Simulation summary

Within PBEsol, ordered Rb0.5Li0.5F in C2/c, no. 15 is found to have a minimum first-shell distance around Li of 1.805 angstrom and a largest Li–ligand distance in the first coordination shell of 1.880 angstrom.
Within PBE, Li2CoRhO4 in C2/m, no. 12 is found to have a minimum first-shell distance around Li of 2.091 angstrom and a largest Li–ligand distance in the first coordination shell of 2.281 angstrom.
Li2NiTiS4 in P2/m, no. 10 was studied in PBEsol, where its minimum first-shell distance around Li equals 2.485 angstrom and its largest Li–ligand distance in the first coordination shell equals 2.971 angstrom.